Calculated properties

Within r2SCAN+rVV10, a free-standing (111) film of 8 cation layers cut from polar orthorhombic (Pca21) HfO2 (polar axis c, with 1 × (OH⁻ added on the positive face and H⁺ added on the negative face) per 45 Å² cell) (remark: not checked against measurements) is found to have an effective coordination number (ECN) in cation layer 7, counting from the positively polarised face of 6.8 and an effective coordination number (ECN) in cation layer 8, counting from the positively polarised face of 5.9.